Calculated properties

When Ba₂AgO₆I [No. 225] (at 9 GPa) is calculated with MACE-MPA-0 (machine-learned potential), the mean atomic volume is 14 Å³ per atom.